First-principles data

## CsCuPSe₃ in P2₁/c
DFT-r2SCAN results
incompressibility: 16 GPa

## CdSe (cadmium selenide) in P4₂/mnm, (201) slab
DFT-r2SCAN results
E_surf: 0.33 J/m2

## NiCu₂Zn in P4/mmm
DFT-r2SCAN results
incompressibility: 167 GPa

## LaPrTe2 in R-3m
r2SCAN+rVV10 results
V/N: 33.1 Å³ per atom

## HfAl₄C₄ in R3m
DFT-r2SCAN results
formation energy: -0.31 eV/atom

## Ca₂YN₂ in R3̄m
DFT-r2SCAN results
formation energy: -1.31 eV/atom

## BaO₃ in Aea2
r2SCAN, for one domain at 0 K results
absolute value of the piezoelectric charge constant d_33 along the c axis: 12.5 pC/N

## LaAc₃Si₃ in R3c
HSEsol results
V/N: 30.9 Å³ per atom